Simulation summary

MoO<sub>2</sub>Br<sub>2</sub>* → MoOBr<sub>2</sub>* + O* on Si-terminated tetragonal MoSi<sub>2</sub>(112) with 16.9 preadsorbed Si atoms/nm² (surface cell area 1.24 nm²) was studied in harmonic transition-state theory on r2SCAN+rVV10//rev-vdW-DF2 (remark: the same calculation in rev-vdW-DF2 missed its lab check on clean surfaces' barriers; the surface itself rearranges; the layer rearranges into a lower form than its reference; the layer has a lower arrangement that the search missed; the barrier may be too high, as the path starts above the reactants' lowest state; counts from the reactant's rearranged layer; the top may be too high, as its layer is in a higher form than the reactant's; may be too fast, as any rise to the separated fragments isn't counted), where its log₁₀ of the forward rate constant k<sub>f</sub> (s⁻¹) at 200 °C equals 5.8, its log₁₀ of the forward rate constant k<sub>f</sub> (s⁻¹) at 300 °C equals 7.0 and its log₁₀ of the forward rate constant k<sub>f</sub> (s⁻¹) at 400 °C equals 7.8.